{"formula": "Ba2SrGe6(100)", "sg": "Immm", "case": "film thickness 7.0 Å", "xc": "r2SCAN", "surface formation energy [J/m²]": 0.7}
{"formula": "VSnO4(110)", "sg": "I41md", "case": "film thickness 6.9 Å", "xc": "HSE06", "remark": "doubtful: it includes the strain energy of another functional's geometry", "surface formation energy [J/m²]": 1.1}
{"formula": "Li2SrAg2P2", "sg": "R-3m", "case": "(10-11) surface, 7.4 Å film", "xc": "PBEsol", "surface formation energy [J/m²]": 1.2}
{"formula": "LaIr2GeSi", "sg": "I4mm", "case": "(100) surface, 8.3 Å film", "xc": "HSE06", "remark": "doubtful: it includes the strain energy of another functional's geometry", "surface formation energy [J/m²]": 1.7}
{"formula": "K2NiF4-type Ca2SiO4(001)", "case": "film thickness 11.6 Å", "xc": "HSE06", "surface formation energy [J/m²]": 0.8}
{"formula": "Y5CuIn4(110)", "sg": "P4/mmm", "case": "film thickness 7.4 Å", "xc": "PET-OMat-S (machine-learned potential)", "surface formation energy [J/m²]": 0.9}
{"formula": "CaLa2Pd2(101)", "sg": "P4/mbm", "case": "film thickness 12.7 Å", "xc": "PBEsol", "surface formation energy [J/m²]": 1.1}
{"formula": "GeO2(001)", "sg": "C2/m", "case": "film thickness 19.6 Å", "xc": "r2SCAN+rVV10", "remark": "doubtful: the cell isn't fully relaxed", "surface formation energy [J/m²]": 0.9}
{"formula": "WMnFeAl(110)", "sg": "F-43m", "case": "film thickness 10.3 Å", "xc": "SOGGA", "remark": "doubtful: it includes the strain energy of another functional's geometry", "surface formation energy [J/m²]": 3.2}
{"formula": "InBi3Te4(100)", "sg": "I4/mmm", "case": "film thickness 9.6 Å", "xc": "PBEsol", "surface formation energy [J/m²]": 0.2}
{"formula": "Bi2SeO6(110)", "sg": "Ccce", "case": "film thickness 8.0 Å", "xc": "SevenNet-0 (machine-learned potential)", "surface formation energy [J/m²]": 0.2}
{"formula": "RhPdZnAl(110)", "sg": "P4mm", "case": "film thickness 10.7 Å", "xc": "BLYP", "remark": "doubtful: it includes the strain energy of another functional's geometry", "surface formation energy [J/m²]": 1.0}
{"formula": "MgTi2Pt2(100)", "sg": "P4/mbm", "case": "film thickness 7.5 Å", "xc": "r2SCAN", "surface formation energy [J/m²]": 2.2}
{"formula": "Rh2ZnIn5(001)", "sg": "P42/m", "case": "film thickness 7.1 Å", "xc": "vdW-DF3-opt2", "remark": "doubtful: it includes the strain energy of another functional's geometry", "surface formation energy [J/m²]": 1.2}
{"formula": "VMoAs4(010)", "sg": "Cm", "case": "film thickness 4.9 Å", "xc": "r2SCAN+SOC", "remark": "doubtful: it includes the strain energy of another functional's geometry", "surface formation energy [J/m²]": 1.5}
{"formula": "MoNi2Cu(110)", "sg": "P4/mmm", "case": "film thickness 5.5 Å", "xc": "PBEsol", "surface formation energy [J/m²]": 2.6}